First-principles data

Q: What does PET-OMAD-S (machine-learned potential) give for Ca$_3$PBr$_3$ [Pm$\bar{3}$m]?
A: The isotropic aggregate V$_P$ is 4.790 km s⁻¹, the transverse wave speed c$_T$ in a polycrystalline solid is 2.835 km s⁻¹ and the θ$_D$^el is 308.4 K.

Task: estimate the r²SCAN+D3(BJ)-ATM result for a neutral Cu interstitial in RhTaO4 [P2/c] (48-atom cell, from the pure elements).
Answer: E$_{form}$ 3.5 eV

Task: estimate the GGA-PBEsol result for a neutral native O interstitial (O$_{i}$) in MgAgSe$_2$O$_6$ [C2/m] (30 atoms/cell).
Answer: DOS within ~0.4 eV of E$_F$ 0.201 states/eV per atom

Task: estimate the r²SCAN+rVV10 result for Zn replacing Pt (ZnPt) (next to 6 Y) in Y$_6$Pt$_{13}$Ga$_4$ [Im$\bar{3}$m] (1 of 26 replaced) (remark: doubtful: it includes the strain energy of another functional's geometry).
Answer: substitutional energy 2.5 eV

Task: estimate the LDA result for the (10$\bar{1}$1) face of Ag$_2$Cu$_2$In [R$\bar{3}$m] (film thickness 5.0 Å).
Answer: DOS within ~0.2 eV of E$_F$ 0.377 states/eV per atom

Q: What does r²SCAN give for As replacing Ge (AsGe) in ordered Ge$_{0.125}$Si$_{0.875}$ [P2/c] (1 of 4 replaced)?
A: The substitutional energy is 0.5 eV.

Q: What does GGA-PBEsol give for the (100) surface of CoNi5 [Cmmm] (10.4 Å film)?
A: The net magnetic moment μ is 0.9 μB per atom.

Task: estimate the PBEsol+D3 result for AgHg$_2$AlSe$_4$ [I$\bar{4}$2m].
Answer: calculated band gap E$_g$ 0.0 eV